First-principles data

We ran PBEsol on HSE06 geometries on zirconium-site strontium (Sr_Zr) in monoclinic zirconia [P2_1/c, #14] (charge -1, spin 1/2, about C1 symmetry, nucleus: Zr with 7 O at 2.03 to 2.32 Å, 3.92 Å from the atom with the most spin) (remark: this charge is never the stable one; the isotropic part lacks core polarization) and found that its axial hyperfine parameter b of ⁹¹Zr (defined by A∥ = a + 2b) is -4.47 MHz.